When a substitutional As impurity at the O site in baddeleyite (zirconia) (on the O site with 3 Zr neighbours at a mean 2.09 Å, net spin 0 μB at charge +3 and 1 μB at charge +2, in a metastable form at charge +3) is calculated with HISS (remark: it has rearranged away from the named sites; one charge is never the lowest (negative U); other motions may carry the capture; the host also self-traps holes; such barriers missed their lab check, and real ones can be far lower), the Marcus hole-capture barrier, q = +2 is 0.50 eV. We ran optB88-vdW//rev-vdW-DF2 on CH3F adsorbed on the Si/Ti-terminated Ti5Si3(0001) surface (remark: the same calculation in rev-vdW-DF2 missed its lab check on binding energies; the program warned about an electronic state) and found that its harmonic free energy of adsorption at 10 Pa and 200 °C is 0.47 eV, its harmonic free energy of adsorption at 10 Pa and 300 °C is 0.69 eV and its harmonic free energy of adsorption at 10 Pa and 400 °C is 0.89 eV. We ran r²SCAN+rVV10 on the reaction B-O + HBr → B-Br + H-O of one molecule with one B-O bond in BPSG dielectric containing three boron and two phosphorus atoms per 14 silicon atoms (represented by Si28B6P4O75) (at one 1.37 Å bond picked for a low transition state, with the attacked B bonded to 3 O, and the leaving O to 1 B and 1 Si at an angle of 118° to the bond, with the molecule beside it, before it reacts) (remark: the glass is a bond-switching model) and found that its leaving-group distance d(B–O_lg) at the attacked B is 1.37 Å, its d(B–Br) between the attacked atom and the Br from the molecule is 3.31 Å, its Br(molecule)–H(transferred) distance is 1.43 Å and its interatomic distance between the departing O and the migrating H is 3.76 Å. We ran ωB97M-V/SMD//B3LYP-D4 with no outer waters on the [Zr(C2H3O2)2(OH)3]⁻ anion in water (distorted pentagonal bipyramidal, singlet, ligand bound by 4 carboxyl O; ligand, in any protonation state: acetate) and found that its E_HOMO is -10.447 eV, its E_LUMO (possibly a diffuse state) is 0.777 eV, its solvation free energy (continuum model) is -290.6 kJ mol⁻¹ and its dipole moment in the center-of-mass frame is 5.99 D.